Sr2PtAg (Amm2, no. 38) by r²SCAN => bare intraband plasma frequency ħω_p 3.98 eV, smallest principal Drude plasma energy ħω_p 3.17 eV, lowest plasmon frequency 1.08 eV, width of the transparent window on the high-energy side of the plasmon 0.00 eV, LSPR quality factor −ε′/ε″ (λ = 633 nm) 0.27, solar-weighted absorptance of an optically thick sample 51 %
SrMgIn6 (Amm2, no. 38) by r²SCAN => bare intraband plasma frequency ħω_p 4.91 eV, smallest principal Drude plasma energy ħω_p 4.47 eV, lowest plasmon frequency 11.08 eV, LSPR quality factor −ε′/ε″ (λ = 633 nm) 1.1, solar-weighted absorptance of an optically thick sample 23 %, daylight transmission at 10 nm thickness 20 %
Ca3AuGa3Sn2 (P-62m, no. 189) by r²SCAN => bare intraband plasma frequency ħω_p 3.17 eV, smallest principal Drude plasma energy ħω_p 2.97 eV, lowest plasmon frequency 13.28 eV, LSPR quality factor −ε′/ε″ (λ = 633 nm) 0.08, solar-weighted absorptance of an optically thick sample 39 %, daylight transmission at 10 nm thickness 16 %
Ir2AuB2 (I4/mmm, no. 139) by r²SCAN => bare intraband plasma frequency ħω_p 4.96 eV, smallest principal Drude plasma energy ħω_p 1.38 eV, lowest plasmon frequency 17.88 eV, solar-weighted absorptance of an optically thick sample 39 %, daylight transmission at 10 nm thickness 15 %, hyperbolic window width 0.49 eV